- amorphous multicomponent oxide with In, Ga and Zn cations in a mole ratio of 2:1:2, Ga atom (bonded to 4 O; 2.91 Å from the defect) at interstitial H (charge +1; as a hydroxyl; nearest metals Ga at 2.4 Å, Zn at 2.4 Å, Ga at 2.9 Å, Zn at 3.0 Å and In at 3.3 Å): LAK on r2SCAN geometries (remark: such values missed their lab check; a learned potential made the glass) C_Q (e²qQ/h) of ⁷¹Ga 14.3 MHz
- W-for-Ni substitution at the NiAl(110)‖bcc-Ta(110) coincidence interface, one solute atom per 0.70 nm², matched at 2:3 surface cells, rotated by 0°, Ta strained by 0.1% and 0.1%: RPBE (remark: the same calculation in r2SCAN missed its lab check; an idealized interface, with no sites tried inside the Ta; the conductor would break within itself first) solute-induced change in the work of separation per solute atom in the Rice-Wang model, solute on the Ta side after fracture (negative = embrittling) 1.20 eV